With DFT (LDA), we obtain for orthorhombic MgZn2Se3 (Imm2, no. 44) a formation enthalpy of -0.84 eV/atom.
With r2SCAN+D3(BJ), we obtain for monoclinic GaAl2As3 (Cm, no. 8) (Cm order with 44% unlike pairs) (remark: doubtful: it includes the strain energy of another functional's geometry) a formation enthalpy of -0.55 eV/atom.
Calculations on CoPdSi2Ge2 (R-3m) with DFT-PBE yield a formation enthalpy of -0.18 eV/atom.
With DFT-PBE, we obtain for trigonal Sb4GaAlAs6 (P3m1, no. 156) (remark: doubtful: it includes the strain energy of another functional's geometry) a formation enthalpy of 0.00 eV/atom.
Calculations on Ga8Se7S (Pm) with r2SCAN+D3(BJ) yield a formation enthalpy of -0.69 eV/atom.
Calculations on Zr3Si3N8 (R3) with PET-OMAD-S (machine-learned potential) yield a formation enthalpy of -1.24 eV/atom.
With DFT (r2SCAN), we obtain for monoclinic PbSi11 (Cm, no. 8) (remark: doubtful: it includes the strain energy of another functional's geometry) a formation enthalpy of 0.11 eV/atom.
With DFT (LDA), we obtain for rhombohedral ZnSiO3 (R32, no. 155) a formation enthalpy of -2.38 eV/atom. Measurements on ZnSiO3 (phase not stated) find a formation enthalpy of -1262 kJ/mol.
Calculations on rhombohedral Zr2Si3C2Ge3 (R3m, no. 160) with SCAN (remark: doubtful: it includes the strain energy of another functional's geometry) yield a formation enthalpy of 0.18 eV/atom.
Calculations on TiMoSe4 (P-3m1) with optB86b-vdW (remark: doubtful: it includes the strain energy of another functional's geometry) yield a formation enthalpy of -0.84 eV/atom.
With r2SCAN+rVV10, we obtain for monoclinic AlBSb2 (C2/m, no. 12) (remark: doubtful: it includes the strain energy of another functional's geometry) a formation enthalpy of 0.34 eV/atom.
Calculations on rhombohedral AuAlNBr (R3m, no. 160) with MACE-MPA-0 (machine-learned potential) (remark: doubtful: it includes the strain energy of another functional's geometry) yield a formation enthalpy of 0.17 eV/atom.
With vdW-DF-cx, we obtain for Li4PbO4 (Cmcm) (remark: doubtful: it includes the strain energy of another functional's geometry) a formation enthalpy of -1.69 eV/atom.
Calculations on tetragonal LaNaTa2O7 (I-4m2, no. 119) with SevenNet-l3i5 (machine-learned potential) yield a formation enthalpy of -2.93 eV/atom.
Calculations on orthorhombic In3AlP3Sb (Amm2, no. 38) with PET-MAD-S 1.6 (machine-learned potential) yield a formation enthalpy of -0.36 eV/atom.
Calculations on cubic MgSc2N2F2 (F-43m, no. 216) with DFT (r2SCAN) yield a formation enthalpy of -2.49 eV/atom.
With RPBE, we obtain for tetragonal Pb3SSeTe (I4mm, no. 107) a formation enthalpy of -0.55 eV/atom.
With PW91, we obtain for orthorhombic Pb2SnTiO6 (Amm2, no. 38) (remark: doubtful: it includes the strain energy of another functional's geometry) a formation enthalpy of -1.86 eV/atom.
Calculations on Fe3Co2Pt (P4/mmm) with DFT (LDA) (remark: doubtful: it includes the strain energy of another functional's geometry) yield a formation enthalpy of 0.02 eV/atom.
Calculations on orthorhombic CrSO3F (Pnma, no. 62) with PBE+U yield a formation enthalpy of -1.64 eV/atom.
With PET-OMat-S (machine-learned potential), we obtain for SnGeSi4N8 (Pm) a formation enthalpy of -0.68 eV/atom.
With DFT-PBEsol, we obtain for orthorhombic HfZrTi2O8 (C222, no. 21) (remark: doubtful: it includes the strain energy of another functional's geometry) a formation enthalpy of -3.28 eV/atom.
With DFT-PBE, we obtain for monoclinic ZrTa2C3 (C2/c, no. 15) a formation enthalpy of -0.77 eV/atom.
Calculations on HoNi6In6 (P6/mmm) with DFT-PBE yield a formation enthalpy of -0.21 eV/atom.